Calculated properties

crystal, space group, theory, average net Bader charge per Cs atom [e], average net Bader charge per Mn atom [e], average net Bader charge per I atom [e]
Mn2Cs3I8, No. 166, r²SCAN+U+rVV10, 0.84, 1.16, -0.61